DFT results

| formula | space group | functional | result |
|---|---|---|---|
| Ta2Se8I | I422 | r2SCAN+rVV10 | principal component of the electric field gradient at the iodine site -30.6 ×10²¹ V/m²; asymmetry parameter η of the I EFG tensor 0.00; absolute value of eQV_zz/h at the iodine nucleus 509 MHz; highest pure quadrupole resonance frequency of iodine 153 MHz |
| Ag2Mg3Ca2 | C2/m | r²SCAN | principal component of the electric field gradient at the calcium site -1.21 ×10²¹ V/m²; asymmetry parameter η of the Ca EFG tensor 0.80; absolute value of eQV_zz/h at the calcium nucleus 1.20 MHz; highest pure quadrupole resonance frequency of calcium 0.239 MHz; principal component of the electric field gradient at the silver site 5.62 ×10²¹ V/m²; asymmetry parameter η of the Ag EFG tensor 0.46 |
| Pd2ScLi | P4/mmm | r²SCAN | principal component of the electric field gradient at the lithium site 0.12 ×10²¹ V/m²; asymmetry parameter η of the Li EFG tensor 0.00; absolute value of eQV_zz/h at the lithium nucleus 0.111 MHz; highest pure quadrupole resonance frequency of lithium 0.056 MHz; principal component of the electric field gradient at the scandium site 2.25 ×10²¹ V/m²; asymmetry parameter η of the Sc EFG tensor 0.00 |
| CaYRu2Si4 | Pm | r²SCAN | principal component of the electric field gradient at the calcium site 0.21 ×10²¹ V/m²; asymmetry parameter η of the Ca EFG tensor 0.67; absolute value of eQV_zz/h at the calcium nucleus 0.207 MHz; highest pure quadrupole resonance frequency of calcium 0.042 MHz; principal component of the electric field gradient at the yttrium site 1.03 ×10²¹ V/m²; asymmetry parameter η of the Y EFG tensor 0.27 |